Computed values

1. gaseous Fe(CO)4(NCMe), name: (acetonitrile)tetracarbonyliron: PBE0-D3(BJ)//ωB97X-D3(BJ) (remark: not checked against measurements; the double hybrid and the other functionals disagree) first vertical ionization energy 7.28 eV, adiabatic ionisation energy 6.50 eV, EA (adiabatic, anion made up of loosely associated fragments) 1.70 eV
2. gaseous Ti(vinyl)(OMe)3, name: trimethoxo(vinyl)titanium: B2GP-PLYP-D3(BJ)//ωB97X-D3(BJ) (remark: not checked against measurements) first vertical ionization energy 9.21 eV, adiabatic ionisation energy 7.92 eV, adiabatic EA 0.30 eV, anion vertical detachment energy 1.03 eV
3. gaseous AlF3(C2H4), name: (ethylene)trifluoroaluminium: PBE0-D3(BJ)//ωB97X-D3(BJ) (remark: not checked against measurements) first vertical ionization energy 12.19 eV, adiabatic ionization energy (AIE) with the cation as a loose complex of fragments 10.50 eV, adiabatic electron affinity including structural rearrangement of the anion 1.51 eV, vertical detachment energy of the rearranged anion 2.86 eV
4. gaseous W(CO)5(N2), name: pentacarbonyl(dinitrogen)tungsten: ωB97M-V//ωB97X-D3(BJ) (remark: not checked against measurements; far from the other functionals) first vertical ionization energy 7.97 eV, adiabatic ionisation energy 7.79 eV
5. gaseous Hf(NH2)2, name: diamidohafnium: CCSD(T)//ωB97X-D3(BJ) (remark: not checked against measurements; the spin-orbit correction may lower a closed shell slightly too much) first vertical ionization energy 6.69 eV, adiabatic ionisation energy 6.47 eV
6. gaseous Ir(allyl)(CO)2, name: (allyl)dicarbonyliridium: ωB97M-V//ωB97X-D3(BJ) (remark: not checked against measurements) first vertical ionization energy 8.02 eV, adiabatic ionisation energy 7.83 eV, vertical EA 0.27 eV, adiabatic EA 0.55 eV, anion vertical detachment energy 0.83 eV
7. gaseous SbCl3(NH3), name: amminetrichloroantimony: B2GP-PLYP-D3(BJ)//ωB97X-D3(BJ) (remark: not checked against measurements) first vertical ionization energy 9.70 eV, adiabatic ionisation energy 9.08 eV, EA (adiabatic, anion made up of loosely associated fragments) 1.63 eV, anion vertical detachment energy (anion consists of loosely bound fragments) 3.74 eV
8. gaseous AsBr, name: arsenic monobromide: ωB97M-V//ωB97X-D3(BJ) (remark: not checked against measurements) first vertical ionization energy 8.82 eV, adiabatic ionisation energy 8.70 eV, vertical EA 1.27 eV, adiabatic EA 1.40 eV, anion vertical detachment energy 1.50 eV
9. gaseous InCl(NMe3), name: chloro(trimethylamine)indium: CCSD(T)//ωB97X-D3(BJ) (remark: not checked against measurements) first vertical ionization energy 8.23 eV, adiabatic ionisation energy 7.82 eV, adiabatic EA 0.11 eV, anion vertical detachment energy 0.24 eV
10. gaseous PtHMe3, name: hydridotrimethylplatinum: PBE0-D3(BJ)//ωB97X-D3(BJ) (remark: not checked against measurements) first vertical ionization energy 8.24 eV, adiabatic ionisation energy 7.62 eV, vertical EA 0.52 eV, adiabatic EA 1.50 eV, anion vertical detachment energy 2.47 eV
11. gaseous V(NH2), name: amidovanadium: CCSD(T)//ωB97X-D3(BJ) (remark: not checked against measurements) first vertical ionization energy 6.57 eV, adiabatic ionisation energy 6.56 eV, vertical EA 0.71 eV, adiabatic EA 0.74 eV, anion vertical detachment energy 0.75 eV
12. gaseous Si(O)MeF, name: fluoro(methyl)oxosilicon: ωB97M-V//ωB97X-D3(BJ) (remark: not checked against measurements) first vertical ionization energy 10.96 eV, adiabatic ionisation energy 10.41 eV, adiabatic EA 0.69 eV, anion vertical detachment energy 1.74 eV
13. gaseous SO2Cl, name: chlorodioxosulfur: B2GP-PLYP-D3(BJ)//ωB97X-D3(BJ) (remark: not checked against measurements) first vertical ionization energy 10.97 eV, adiabatic ionisation energy 9.90 eV, vertical EA 3.12 eV, anion vertical detachment energy 4.64 eV
14. gaseous BH2(OEt), name: ethoxyborane: ωB97M-V//ωB97X-D3(BJ) (remark: not checked against measurements) first vertical ionization energy 11.14 eV, adiabatic ionisation energy 10.10 eV
15. gaseous In(NH2), name: amidoindium: PBE0-D3(BJ)//ωB97X-D3(BJ) (remark: not checked against measurements) first vertical ionization energy 8.52 eV, adiabatic ionisation energy 7.81 eV
16. gaseous SnHI, name: hydridoiodotin: CCSD(T)//ωB97X-D3(BJ) (remark: not checked against measurements) first vertical ionization energy 8.81 eV, adiabatic ionisation energy 8.71 eV, adiabatic EA 1.60 eV